When the reaction O-[C3H9Si]* + HfCp(OMe)3 → O-Hf(C5H5)(OMe)2* + [C3H9Si]OMe (HfCp(OMe)3 = (cyclopentadienyl)trimethoxohafnium) at a full inhibitor layer of (dimethylamino)trimethylsilane (bound by SiMe3(NMe2) + H* → SiC3H9* + C2H7N; 2.5 per nm²) on amorphous HfO2 surface bearing 6.7 OH groups per nm² (1.19 nm² slab cell, gas phase at 10 Pa) is calculated with transition-state theory on rev-vdW-DF2//r2SCAN+rVV10 (remark: not checked against measurements; from a constrained structure, not a true saddle; one patch of a glass that a learned potential made; with estimated vibrations), the log10 of the rate constant from the adsorbed state in s⁻¹ at 250 °C is -5.5.